Crystal, Symmetry, Functional, Energy of mixing from In3AlP3Sb and Ga3AlP3Sb in the R3m structure [meV/atom]
monoclinic Al2GaIn5P6Sb2, Pm, SCAN, 18.40